PtTeSe3S (space group P1)
functional: optB88-vdW
remark: doubtful: it includes the strain energy of another functional's geometry
E_mix (ref. PtTeSe4 and PtTeS4, both C2/m): 1.567 meV/atom